Calculated properties

crystal  symmetry  system  theory  remark  result
Mn2RuC6P6  P-31m, trigonal  -  LAK  not the ground state  largest spin moment on one atom 4.225 μB
NbSe2Br2  P-1, triclinic  -  SevenNet-l3i5+D3(BJ) (machine-learned potential)  -  formation energy -0.9 eV/atom
Ni2PdSe4  Cmmm, orthorhombic  -  r²SCAN+rVV10  -  volume 18 Å³/atom
Ga2Al2BAs5  R3m, rhombohedral  -  GFN1-xTB (tight binding)  -  lowest optical phonon at the zone centre (negative if imaginary) 34.31 cm⁻¹
MgScPt  Cmcm, orthorhombic  (001) in-plane biaxial strain of -4.5%  LDA  -  density of states within about 0.2 eV of the Fermi level 0.643 states/eV per atom
HfCuSn  P63mc  -1% uniaxial strain along [1-100]  PBEsol  -  calculated band gap 0.0 eV
LiZr3  P63/mmc  -  HSE06  -  lowest optical phonon at the zone centre (negative if imaginary) -58.94 cm⁻¹
Ta2Pd3Ag  P4mm, tetragonal  -  HSE06  doubtful: it includes the strain energy of another functional's geometry  formation energy -0.3 eV/atom
RhPt3Zn4  P4/mmm  -  r2SCAN  -  lowest optical phonon at the zone centre (negative if imaginary) 71.35 cm⁻¹
Sc2Se3  Fddd, orthorhombic  -  r2SCAN  doubtful  static dielectric constant 21
BeZn3TeS3  R3m  -  LDA  -  calculated smallest direct gap 1.391 eV
SrNiSi  P4/nmm  +1% biaxial strain in the (001) plane  CHGNet 0.3.0 (machine-learned potential)  doubtful: it relaxed to a cell whose proportions differ from the given one's by over 8%  energy relative to the unstrained cell 1.053 meV/atom; mean in-plane stress, positive in tension 0.614 GPa
SrMg2S3  P-3m1, trigonal  -  PBEsol  -  formation energy -1.7 eV/atom
Ir2CoNi  C2/m  -0.75% uniaxial strain along [100]  MACE-MPA-0 (machine-learned potential)  -  volume 13 Å³/atom
La2YScO6  P-6m2, hexagonal  -  MACE-MPA-0+D3(BJ) (machine-learned potential)  -  volume 20 Å³/atom
NaBrF2  P6_3/mmc, hexagonal  -  rSCAN  -  calculated band gap 1.9 eV